{"compound": "Co₈(HPO₂Cl)(H₂PO₂)₇Cl₈·8H₂O", "space_group": "P1", "method": "r²SCAN+U+rVV10", "enthalpy of formation [eV per atom]": -1.16}